YAlO3 (R-3c) by HSE06+BSE => refractive index n at 589 nm with electron-hole interaction 2.083 [experimental value: YAlO3 (perovskite): refractive index = 1.94 (emission peak 347 nm)]
ZnHfO3 (R3c), +1.5% uniaxial strain along [1-100], other dimensions held by HSE06+BSE => refractive index n at 589 nm with electron-hole interaction 2.182
CaIrO3-type MgGeO3 by HSE06+BSE => refractive index n at 589 nm with electron-hole interaction 1.928 [experimental value: MgGeO3 (phase not stated): refractive index = 1.755 (at 589 nm, middle principal value)]
AgPbBr3 (Pm), +2.4% biaxial strain in the (001) plane by HSE06+BSE => refractive index n at 589 nm with electron-hole interaction 2.349
Al2B3N5 (R3m) by HSE06+BSE => refractive index n at 589 nm with electron-hole interaction 2.146
CuAgB2S4 (I-4), +1.2% biaxial strain in the (100) plane by HSE06+BSE => refractive index n at 589 nm with electron-hole interaction 2.882
MgCdZn2S4 (P-42m), +2% biaxial strain in the (001) plane, other dimensions held by HSE06+BSE => refractive index n at 589 nm with electron-hole interaction 2.612
ScAlN2 (P3m1), -2.4% biaxial strain in the (0001) plane by HSE06+BSE => refractive index n at 589 nm with electron-hole interaction 2.505
Mg3CaO4 (Cmmm) by HSE06+BSE => refractive index n at 589 nm with electron-hole interaction 1.889
Ruddlesden-Popper Ba2SnO4 (I4/mmm), +0.8% biaxial strain in the (001) plane by HSE06+BSE => refractive index n at 589 nm with electron-hole interaction 2.141
ZrO2 (P42/nmc), -1% uniaxial strain along [001] by HSE06+BSE => refractive index n at 589 nm with electron-hole interaction 2.339 [experimental value: ZrO2 (tetragonal, P42/nmc): refractive index = 2.05 (film, visible region, approximate)]
CaCdO2 (R-3m) by HSE06+BSE => refractive index n at 589 nm with electron-hole interaction 2.174